Simulation summary

r2SCAN+D4 predicts that Ag2HgI4 (I-4) has an effective mass of electrons of 0.29 m_0.

r2SCAN predicts that cubic LiMnSb (F-43m) has an E_f of -0.5 eV per atom.